Calculated properties

amorphous InGaZnO4 (cooled at 3 K/ps), O atom (bonded to 1 In and 3 Ga; 3.65 Å from the defect) at an O vacancy holding one H (charge +1; as H on metal; the missing O was bonded to 3 In and 1 Zn; nearest metals In at 2.1 Å, In at 2.1 Å, In at 2.5 Å, Zn at 2.7 Å and Ga at 3.1 Å) | r2SCAN (remark: such values missed their lab check; a learned potential made the glass) | quadrupole coupling C_Q of ¹⁷O: -2.71 MHz | field-gradient asymmetry η: 0.27